First-principles data

compound	symmetry	case	functional	remark	result
tetragonal Hf-Pd-Al compound HfPd₆Al	P4/mmm, no. 123	Ag_{Pd} (next to 4 Hf and 8 Pd), 1 of 24 replaced	HSE06	doubtful	DOS within ~0.4 eV of EF 0.179 states/eV per atom
tetragonal Y-Pt-Zn-Al compound YPtZnAl₂	I4mm, no. 107	Hᵢ×, 25 atoms per supercell	LDA	-	DOS within ~0.4 eV of EF 0.478 states/eV per atom
triclinic tantalum molybdenum carbide (Ta₅MoC₅)	P1, no. 1	-	r2SCAN+rVV10	-	DOS within ~0.4 eV of EF 0.328 states/eV per atom; energy relative to the composition-weighted average of Mo₆C₅ and Ta₆C₅ in their C2/m forms -9.816 meV/atom
tetragonal Ru-Co-Cu-Al compound RuCoCu₂Al₄	P4mm, no. 99	Sn_{Al} (next to 6 Al, 4 Co and 4 Cu), 1 of 16 replaced	r²SCAN	-	DOS within ~0.4 eV of EF 0.263 states/eV per atom; spin polarisation near the Fermi level 2.62 %; net spin magnetization integrated over the cell 2.105 μ_B; largest atomic spin magnetic moment 0.788 μ_B